First-principles data

## LiCu₂Sn (space group P6₃/mmc), compare: mixture
PBEsol against the same mixture relaxed again results
ΔE vs. competing-phase mixture (PBEsol): 2 meV atom⁻¹

## Laves phase Ti₂Ni₃Si, compare: mixture
PBEsol against the same mixture relaxed again results
ΔE vs. competing-phase mixture (PBEsol): 24 meV atom⁻¹